compound  space group  functional  result
Zr$_3$Cu$_4$Si$_4$  Immm, orthorhombic  r2SCAN meta-GGA  ⟨V$_{Bader}$⟩(Zr) 14.3 Å3; ⟨V$_{Bader}$⟩(Cu) 14.4 Å3; ⟨V$_{Bader}$⟩(Si) 16.6 Å3
K$_2$SrFeO$_4$  I-4, tetragonal  r²SCAN+U  electric field gradient (EFG) V$_{zz}$ at oxygen nuclei -6.75 ×10²¹ V/m²; electric field gradient asymmetry η at the oxygen nucleus 0.95; O NQCC (absolute value) 4.18 MHz; highest O NQR frequency 1.11 MHz